## ReBi<sub>8</sub>As<sub>7</sub>S<sub>24</sub> (P1, #1)
r²SCAN+rVV10 results
average volume per atom: 23.6 Å³/atom